ε-vanadyl phosphate (Cc) | r2SCAN meta-GGA | high-frequency dielectric constant: 4.25 | minimum optical phonon frequency at q = 0: 107 cm-1 | wavenumber of the highest vibrational mode at the Brillouin zone center with TO–LO splitting: 1202 cm-1 | mean polar phonon frequency: 347 cm-1
monoclinic Be4Al7CrO16 (beryllium aluminum chromium oxide) (Pm) | HSE06, on the structure from r²SCAN+U | high-frequency dielectric constant: 3.14
orthorhombic LiSi2As3 (Cmc21) | r²SCANh | high-frequency dielectric constant: 9.31 | minimum optical phonon frequency at q = 0: 64 cm-1 | wavenumber of the highest vibrational mode at the Brillouin zone center with TO–LO splitting: 442 cm-1
ilmenite-type NaNbO3 (R-3) | r²SCANh | high-frequency dielectric constant: 3.61 | minimum optical phonon frequency at q = 0: 168 cm-1 | wavenumber of the highest vibrational mode at the Brillouin zone center with TO–LO splitting: 828 cm-1
orthorhombic magnesium germanium nitride (Pna21) | r2SCAN meta-GGA | high-frequency dielectric constant: 4.66 | minimum optical phonon frequency at q = 0: 167 cm-1 | wavenumber of the highest vibrational mode at the Brillouin zone center with TO–LO splitting: 826 cm-1
trigonal Hf2CN4 (P-3m1) | r2SCAN meta-GGA | high-frequency dielectric constant: 5.95 | minimum optical phonon frequency at q = 0: 116 cm-1 | wavenumber of the highest vibrational mode at the Brillouin zone center with TO–LO splitting: 2238 cm-1
Ba8HfTi7O24 (I4mm) | HSE06 hybrid DFT | high-frequency dielectric constant: 4.85 | minimum optical phonon frequency at q = 0: -180 cm-1 | wavenumber of the highest vibrational mode at the Brillouin zone center with TO–LO splitting: 824 cm-1
Ba7SrCaSi12O15(CN2)6N8 (P1) | PBE0 | high-frequency dielectric constant: 2.98 | minimum optical phonon frequency at q = 0: 17 cm-1 | wavenumber of the highest vibrational mode at the Brillouin zone center with TO–LO splitting: 2361 cm-1
monoclinic ZrScLaBaO6 (Pc) | r2SCAN meta-GGA | high-frequency dielectric constant: 4.57 | minimum optical phonon frequency at q = 0: 72 cm-1 | wavenumber of the highest vibrational mode at the Brillouin zone center with TO–LO splitting: 730 cm-1 | mean polar phonon frequency: 158 cm-1
rhombohedral Ba3NiO4 (barium nickel oxide) (R-3) | HSE06, on the structure from r²SCAN+U | high-frequency dielectric constant: 3.92
orthorhombic Ti2DyLaO5S2 (Cmmm) | r2SCAN meta-GGA | high-frequency dielectric constant: 6.22 | minimum optical phonon frequency at q = 0: 60 cm-1 | wavenumber of the highest vibrational mode at the Brillouin zone center with TO–LO splitting: 1024 cm-1
FeScF5 (C2/c) | HSE06, on the structure from r²SCAN+U | high-frequency dielectric constant: 2.26
NaNbO2 (P63/mmc) | r2SCAN meta-GGA | high-frequency dielectric constant: 7.78 | minimum optical phonon frequency at q = 0: 79 cm-1 | wavenumber of the highest vibrational mode at the Brillouin zone center with TO–LO splitting: 704 cm-1
Na12Sr2Ca(CN2)9 (P-3m1) | r2SCAN meta-GGA | high-frequency dielectric constant: 2.86 | lowest optical phonon frequency: 84 cm-1 | wavenumber of the highest vibrational mode at the Brillouin zone center with TO–LO splitting: 2128 cm-1 | inverse effective dielectric constant (1/ε_∞ − 1/ε_0): 0.225
triclinic Hf3ZrO8 (hafnium zirconium oxide) (P1) | r2SCAN meta-GGA | high-frequency dielectric constant: 4.62 | lowest optical phonon frequency: 112 cm-1 | wavenumber of the highest vibrational mode at the Brillouin zone center with TO–LO splitting: 804 cm-1
rhombohedral bismuth ferrite | HSE06, on the structure from r²SCAN+U | high-frequency dielectric constant: 6.31
monoclinic HoGeF7 (P21/c) | r²SCAN0 | high-frequency dielectric constant: 2.09 | minimum optical phonon frequency at q = 0: 74 cm-1 | wavenumber of the highest vibrational mode at the Brillouin zone center with TO–LO splitting: 724 cm-1
orthorhombic Mg2Si5O12 (I222) | r2SCAN meta-GGA | high-frequency dielectric constant: 2.26 | minimum optical phonon frequency at q = 0: 20 cm-1 | wavenumber of the highest vibrational mode at the Brillouin zone center with TO–LO splitting: 1202 cm-1
CaLu2O4 (Fd-3m) | r²SCAN0 | high-frequency dielectric constant: 3.24 | minimum optical phonon frequency at q = 0: 76 cm-1 | wavenumber of the highest vibrational mode at the Brillouin zone center with TO–LO splitting: 604 cm-1
orthorhombic strontium metaborate (Pccn) | r2SCAN meta-GGA | high-frequency dielectric constant: 2.72 | minimum optical phonon frequency at q = 0: 49 cm-1 | wavenumber of the highest vibrational mode at the Brillouin zone center with TO–LO splitting: 1429 cm-1
cubic rubidium tantalate (Fd-3m) | r2SCAN meta-GGA | high-frequency dielectric constant: 4.18 | minimum optical phonon frequency at q = 0: 23 cm-1 | wavenumber of the highest vibrational mode at the Brillouin zone center with TO–LO splitting: 861 cm-1 | mean polar phonon frequency: 80 cm-1
rhombohedral ZnMg3Si3As6Se (R3) | r²SCANh | high-frequency dielectric constant: 8.02 | minimum optical phonon frequency at q = 0: 82 cm-1 | wavenumber of the highest vibrational mode at the Brillouin zone center with TO–LO splitting: 417 cm-1
rhombohedral V2Mo2O11 (vanadium molybdenum oxide) (R-3m) | r²SCAN+U | high-frequency dielectric constant: 6.55 | lowest optical phonon frequency: -318 cm-1 | wavenumber of the highest vibrational mode at the Brillouin zone center with TO–LO splitting: 1073 cm-1 | largest principal refractive index: 2.66 | largest principal Born effective charge of Mo: 13.22 e
monoclinic NaBi3S5 (sodium bismuth sulfide) (C2/m) | r2SCAN meta-GGA | high-frequency dielectric constant: 10.62